one-shot HSE06 on r2SCAN+rVV10 orbitals and geometries run on a free-standing (110) film of 6 cation layers cut from rutile (P42/mnm) TiO2, 2×1 cell, bare, doped with 1 Ce for Ti per 38 Å² cell, dopants in the outermost cation layer (remark: not checked against measurements) finished: solution energy (taking up fluorite CeO2 and giving off rutile TiO2) = 1.397 eV per Ce